ScVC2 in R-3m
functional: DFT (LDA)
electronic density of states near the Fermi level (within about 0.4 eV): 0.265 states/eV per atom

monoclinic NaLiC2 in C2, V_C^{0} center (site 3 of 3), 24-atom supercell, referenced to the pure elements
functional: RPBE
remark: doubtful: it includes the strain energy of another functional's geometry
defect formation enthalpy ΔH_f: 3.2 eV